First-principles data

According to DD-r²SCANH with spin-orbit coupling, LuHf2ZrN5 [No. 36] has a smallest vertical gap relative to the band gap Eg, both from DD-r2SCANH of 0.30 eV. At the r²SCAN level, the (10-10) facet of Ba4Ca8H21F3 [No. 150] shows a surface energy of 0.5 J/m2. According to r²SCAN+rVV10, against HSE06's band edges, interstitial H in HgCd3Te4 [I-42m] has an ionisation energy of the defect's deepest level with respect to the closer band edge of 0.11 eV, a donor CTL below the CB minimum of 0.11 eV, an energy of the defect's acceptor level (E_VBM = 0) of 1.04 eV and an E_f(H_i⁺, EF = E_VBM) of 1.13 eV. According to r²SCANh, MgZn3TeS3 [R3m] has a calculated smallest direct gap of 1.50 eV, a calculated fundamental gap including spin–orbit effects of 1.20 eV, a volumetric mass density of 4.09 g/cc and an E_compound − E_competing phases of 75 meV atom⁻¹. According to r²SCAN, RaHfSe3 [No. 62] (elements: metals) has a ΔE for the lowest-energy site swap of two unlike atoms of 4.10 eV. At the r²SCAN level, Hf8Si8PSe3S4 [No. 99] shows a shear modulus G of 93 GPa and a modulus of elasticity in tension of 226 GPa. At the r²SCAN level, Ag7CuMnGa7O8S8 [No. 1] shows a formation enthalpy of -1.0 eV atom⁻¹. According to r²SCAN, TmLuCl6 [No. 5] (remark: 4f moments left out) has a magnetization M of 0.0 μ_B/atom. At the r²SCAN+rVV10 level, Pt2MoP7F24 [No. 160] shows a V/N of 15 Å3/atom. At the r²SCAN level, PdTi8Ge4Te8 [No. 166] shows a V/N of 22 Å3/atom. According to r²SCAN, the (321) facet of Y3As5O12 [No. 217] (remark: may be polar) has a surface energy of 0.8 J/m2. At the r²SCAN level, Y2HfO5 [No. 15] shows a magnetization M of 0.0 μ_B/atom. At the r²SCAN level, the (0001) facet of PbO2 [No. 166] shows a surface energy of 0.2 J/m2. At the an optimally tuned hybrid with spin-orbit coupling level, K3ZnH5 [I4/mcm] shows a calculated E_gap of 6.7 eV. According to r²SCAN, AlB31N32 [No. 215] has a shear modulus G of 377 GPa and a modulus of elasticity in tension of 851 GPa. According to HSE06, ZnBeF4 [No. 62] has a calculated E_gap of 7.8 eV.